Computed values

optB86b-vdW predicts that a neutral C interstitial in Ti4SnTe8 in R-3m (26-atom cell, from the pure elements) (remark: doubtful: it includes the strain energy of another functional's geometry) has an energy of formation of 1.13 eV. hybrid DFT (HSE06) gives a neutral tellurium-site vacancy (v_Te) (site 5 of 5) in Mo2V2S3Te5 in P3m1 (36-atom cell) a DOS within ~0.4 eV of EF of 0.093 states/eV per atom, a spin polarization P close to the Fermi level of 33.62 %, a total spin magnetic moment of the cell of 8.02 Bohr magnetons and a largest single-site spin moment (m_max) of 1.794 Bohr magnetons. rev-vdW-DF2 predicts that In2AlPAs2 in P-3m1 has a DOS within ~0.2 eV of EF of 0.505 states/eV per atom. DFT (r2SCAN) predicts that the (101) facet of Co5CuGa4 in P4/mmm (11.1 Å film) (remark: doubtful) has a DOS within ~0.2 eV of EF of 0.493 states/eV per atom, a spin polarization P close to the Fermi level of -16.90 % and a largest single-site spin moment (m_max) of 1.956 Bohr magnetons. DFT (r2SCAN) predicts that a neutral titanium-site vacancy (VTi) in Ti2ZnAl3 in P6_3/mmc (36-atom cell) has a DOS within ~0.4 eV of EF of 0.563 states/eV per atom. DFT (r2SCAN) gives a neutral cesium-site vacancy (VCs) in Cs2TlTiCl6 in R-3 (30-atom cell, from the pure elements) (remark: doubtful: the run may have ended in a false, metastable or unconverged electronic or spin state) an energy of formation of 3.55 eV. DFT (r2SCAN) gives MgMnBi2S4Cl2 in C2/m (remark: not the ground state) a volume per atom of 22.9 Å³ per atom. DFT (r2SCAN) gives a substitutional chlorine impurity at the oxygen site (ClO) (site 1 of 2) in CrPO4F in C2/c (1 in 16) an a of 6.628 Å, a unit cell dimension b of 8.018 Å, a unit cell dimension c of 7.186 Å, an average nearest-neighbor distance at the doped site of 2.054 Å and a relative change in mean atomic volume of 4.081 %.